Calculated properties

compound  symmetry  system  theory  remark  Hf-177 isotropic HFCC [MHz]  dipolar ¹⁷⁷Hf hyperfine coupling constant T (A∥ = a<sub>iso</sub> + 2T) [MHz]
monoclinic HfO2  P21/c  Si on Hf's site next to Ti on Hf's site, charge -1, spin 1/2, about C1 symmetry, nucleus: Hf with 7 O at 2.06 to 2.24 Å, 3.34 Å from the atom with the most spin  PBEsol on HSE06 geometries  hardly checked against measurements for such a metal; the isotropic part lacks core polarization  7.26  -0.20